Computed values

At the RPBE level, diffusion of the Co vacancy along the Σ11 (113)[1-10] symmetric tilt grain boundary in fluorite CoSi2 (remark: not checked against measurements; may depend on the cell's width) shows a migration activation energy E_a,m parallel to [332̄] of 2.98 eV, a lowest-direction migration energy relative to bulk of -0.58 eV and a migration barrier in the easiest direction minus the bulk's, plus the segregation energy of -2.08 eV.